1. InGaZnO4 quenched into the amorphous state at 3 K ps⁻¹, O atom (bonded to 1 In, 1 Ga and 1 Zn; 3.24 Å from the defect) at an O vacancy (charge +2; the missing O was bonded to 1 In, 2 Ga and 1 Zn; nearest metals In at 2.2 Å, Zn at 2.4 Å, Ga at 2.5 Å, Ga at 2.8 Å and In at 3.1 Å): r2SCAN meta-GGA (remark: not checked against measurements; a learned potential made the glass; without the cell's charged background, about 0.2 eV higher per unit of positive charge; with the core hole its sign may differ) initial-state contribution to the O 1s binding energy shift from the average over O atoms in the defect-free film -0.02 eV, defect-induced initial-state shift in the O 1s binding energy of the same atom 0.21 eV
2. clean Cu(111) surface, reaction [C6H4N3]* + Ru(tmm)(CO)3 → [C6H4N3]Ru(tmm)(CO)2* + CO (Ru(tmm)(CO)3 = tricarbonyl(trimethylenemethane)ruthenium) at a full inhibitor layer of benzotriazole (bound by benzotriazole → C6H4N3* + ½ H2; 4.7 per nm²), less one molecule per cell,, in-plane cell area 1.48 nm²: rev-vdW-DF2//r2SCAN+rVV10 (remark: not checked against measurements) apparent activation energy relative to the separated reactants 1.95 eV, activation energy E_a referenced to the adsorbed state 2.42 eV, E(adsorbed products) − E(separated reactants) 0.88 eV, ΔE, separated reactants → separated products 1.57 eV
3. gas-phase dissociative electron attachment e⁻ + AlMe(O2CH) → Al(O2CH)⁻ (rearranged) + CH3: PBE0-D3(BJ)//ωB97X-D3(BJ) (remark: not checked against measurements) reaction threshold energy from thermochemistry at 0 K 1.70 eV
4. otherwise H-passivated Si(001)-2×1 surface, reaction SiH4(g) → SiH3* + H* (dissociative adsorption) at the two atoms of one dimer (bare Si and bare Si), in-plane supercell area 2.36 nm²: RPBE//r2SCAN+rVV10 (remark: not checked against measurements) E_ads before reaction (negative = bound) 0.07 eV, reaction energy from separated reactants to product -1.80 eV
5. gaseous GaMe(NiPr2), name: (diisopropylamido)(methyl)gallium: ωB97X-D3(BJ) gallium–carbon distance (centre to ligand) 1.996 Å, d(Ga–N) 1.844 Å, carbon–gallium–nitrogen angle 123 deg
6. pair of neutral Ti and Sr atoms in vacuum, head-on approach along the lowest potential curve found, at the stated c.m. energy: scalar-relativistic CCSD(T) (remark: not checked against measurements; less sure, as one determinant describes the pair poorly) apsis of the collision at 1 eV 2.594 Å, apsis of the collision at 3 eV 2.048 Å
7. Al0.67Sc0.33N (wurtzite), B content 8.33% of cation sites, (0001) film, equibiaxial strain +3%, one SQS realization, cell contents Al28Sc16B4N48: r2SCAN+rVV10 cell volume per cation 22.80 Å3, c/a axial ratio 1.410, average internal cell parameter u, in units of c 0.4212, half the trace of the in-plane stress tensor (tensile positive) 7.6 GPa
8. isolated Al2O3(001) slab of 6 cation layers built from the θ phase (C2/m), indexed on a 11.8 × 2.9 × 5.6 Å cell, 2×1 cell, with 1 × (3 O replaced by 2 N) on each face per 34 Å² cell: r2SCAN on r2SCAN+rVV10 geometries (remark: not checked against measurements) surface energy (mean of both faces, relative to the crystal and free NH3 and H2O at 0 K) 4.68 J m-2, energy relative to the bulk α (corundum, R-3c) phase and free NH3 and H2O at 0 K 886.9 meV per cation, energy of the crystal that it was cut from relative to the bulk α (corundum, R-3c) phase 54.6 meV per cation, net energy cost per swap of 3 O in the bare film for 2 N, supplied by NH3 with loss of H2O (negative if downhill) 4.645 eV, absolute difference in E_vac between the top and bottom surfaces 0.00 eV
9. amorphous indium-gallium oxide (3:1 In:Ga), In atom (bonded to 5 O at 1.99 to 2.31 Å), quenched, defect-free, sample ID 4: r2SCAN meta-GGA (remark: such values missed their lab check, which had only other elements; a learned potential made the glass) ¹¹⁵In C_Q -425 MHz, EFG asymmetry parameter η 0.56
10. (101) face of alpha-cristobalite SiO2 carrying 4.9 hydroxyls per square nanometre as single silanols, B atom (bonded to 3 F, and to O of the surface) of intact adsorbed BF3, surface coverage 0.61 nm⁻²: r2SCAN ΔSCF on r2SCAN+rVV10 geometries (remark: its lab check passed, but had no case like this) B 1s core-level binding energy (CLBE, from the surface's pre-adsorption vacuum level, aligned to one measured peak) 200.70 eV
11. HfO2 (001) facet (monoclinic, aminated, bridging NH2 density 3.8 nm⁻², bridging OH density 3.8 nm⁻²) after an areal HCl uptake of 5.7 nm⁻², 1.05 nm² slab cell: r2SCAN+rVV10 (remark: a rebuilt layer, which a real surface needn't reach; the starting surface has a lower form) highest occupied state of the slab's upper half relative to the vacuum level -6.20 eV, conduction band minimum of the slab's upper half relative to vacuum -2.69 eV
12. 2H-MoS2 [P63/mmc], Rh on Mo's site: DD-RSH-CAM (remark: a charge may not be stable; a lower state may be missing) lowest stable defect charge state -2 e